{"compound": "tetragonal AgCuHgSiSe₄", "space_group": "I-4, tetragonal", "method": "PET-OMAD-S (machine-learned potential)", "remark": "without LO-TO splitting", "highest-frequency Γ mode without LO–TO splitting [cm-1]": 395}
{"compound": "cubic Mo₃Pd", "space_group": "Pm-3n, cubic", "method": "HSE06", "remark": "without LO-TO splitting", "highest-frequency Γ mode without LO–TO splitting [cm-1]": 221}
{"compound": "B2 TiCu", "space_group": "Pm-3m, cubic", "method": "MACE-MPA-0 (machine-learned potential)", "remark": "without LO-TO splitting", "highest-frequency Γ mode without LO–TO splitting [cm-1]": 180}
{"compound": "tetragonal Ba₅Mg", "space_group": "P4/mmm, tetragonal", "method": "HSE06", "remark": "without LO-TO splitting", "highest-frequency Γ mode without LO–TO splitting [cm-1]": 152}
{"compound": "monoclinic C₄H₇BrINS₂", "space_group": "Cc, monoclinic", "system": "at 3 GPa", "method": "r²SCAN+D3(BJ)", "remark": "without LO-TO splitting", "highest-frequency Γ mode without LO–TO splitting [cm-1]": 3205}
{"compound": "tetragonal Ni₄BGe", "space_group": "P4/mmm, tetragonal", "method": "PET-OMat-S (machine-learned potential)", "remark": "without LO-TO splitting", "highest-frequency Γ mode without LO–TO splitting [cm-1]": 498}
{"compound": "monoclinic TaV₅O₁₂", "space_group": "C2/m, monoclinic", "method": "PET-OMat-S (machine-learned potential)", "remark": "without LO-TO splitting", "highest-frequency Γ mode without LO–TO splitting [cm-1]": 820}
{"compound": "tetragonal SnGeSi₄N₈", "space_group": "I-4, tetragonal", "method": "PET-OMat-S (machine-learned potential)", "remark": "without LO-TO splitting", "highest-frequency Γ mode without LO–TO splitting [cm-1]": 934}
{"compound": "hexagonal CdSc₂HfO₆", "space_group": "P-6m2, hexagonal", "method": "SevenNet-0 (machine-learned potential)", "remark": "without LO-TO splitting", "highest-frequency Γ mode without LO–TO splitting [cm-1]": 729}
{"compound": "Hf4TaC5", "space_group": "I4/m", "method": "PET-OMat-S (machine-learned potential)", "remark": "without LO-TO splitting", "highest-frequency Γ mode without LO–TO splitting [cm-1]": 629}
{"compound": "LiHg2AlSe4", "space_group": "I-42m", "method": "PET-OMat-S (machine-learned potential)", "remark": "without LO-TO splitting", "highest-frequency Γ mode without LO–TO splitting [cm-1]": 336}
{"compound": "rhombohedral RbYIn₂I₆", "space_group": "R3, rhombohedral", "method": "SevenNet-l3i5 (machine-learned potential)", "remark": "doubtful: it relaxed to a cell whose proportions differ from the given one's by over 8%; without LO-TO splitting", "highest-frequency Γ mode without LO–TO splitting [cm-1]": 137}
{"compound": "Ru2CuAl4", "space_group": "I4/mmm", "method": "PET-OMat-S (machine-learned potential)", "remark": "without LO-TO splitting", "highest-frequency Γ mode without LO–TO splitting [cm-1]": 376}
{"compound": "monoclinic Cr₂Fe₃Co₂", "space_group": "Cm, monoclinic", "method": "MACE-MPA-0 (machine-learned potential)", "remark": "doubtful: it relaxed to a cell whose proportions differ from the given one's by over 8%; without LO-TO splitting", "highest-frequency Γ mode without LO–TO splitting [cm-1]": 284}
{"compound": "hexagonal Y₃PdNiCuAl₃", "space_group": "P-6, hexagonal", "method": "SevenNet-0 (machine-learned potential)", "remark": "without LO-TO splitting", "highest-frequency Γ mode without LO–TO splitting [cm-1]": 286}
{"compound": "monoclinic CaLaCuAsP", "space_group": "Cm, monoclinic", "method": "PET-OMAD-S (machine-learned potential)", "remark": "without LO-TO splitting", "highest-frequency Γ mode without LO–TO splitting [cm-1]": 277}
{"compound": "cubic CoFe₇", "space_group": "Fm-3m, cubic", "method": "MEAM (force field)", "remark": "without LO-TO splitting", "highest-frequency Γ mode without LO–TO splitting [cm-1]": 266}
{"compound": "La2YNi9", "space_group": "R-3m", "method": "PET-OMat-S (machine-learned potential)", "remark": "without LO-TO splitting", "highest-frequency Γ mode without LO–TO splitting [cm-1]": 295}
{"compound": "trigonal Mg₂HgBeTe₄", "space_group": "P3m1, trigonal", "method": "SevenNet-0 (machine-learned potential)", "remark": "without LO-TO splitting", "highest-frequency Γ mode without LO–TO splitting [cm-1]": 425}
{"compound": "tetragonal MoAl₄", "space_group": "I4/m, tetragonal", "method": "PET-MAD-S 1.6 (machine-learned potential)", "remark": "without LO-TO splitting", "highest-frequency Γ mode without LO–TO splitting [cm-1]": 388}
{"compound": "monoclinic Pt₂Pd₂Ni₅", "space_group": "C2/m, monoclinic", "method": "EAM (force field)", "remark": "without LO-TO splitting", "highest-frequency Γ mode without LO–TO splitting [cm-1]": 249}
{"compound": "triclinic C₁₀H₂F₄O₂S", "space_group": "P-1, triclinic", "system": "at 4 GPa", "method": "HSE06+D3(BJ)", "remark": "without LO-TO splitting", "highest-frequency Γ mode without LO–TO splitting [cm-1]": 3354}
{"compound": "orthorhombic MgZn₃SeTe₃", "space_group": "Amm2, orthorhombic", "method": "PBEsol", "remark": "without LO-TO splitting", "highest-frequency Γ mode without LO–TO splitting [cm-1]": 298}
{"compound": "ZnSiO3", "space_group": "R32", "method": "rigid-ion Morse (force field)", "remark": "without LO-TO splitting", "highest-frequency Γ mode without LO–TO splitting [cm-1]": 920}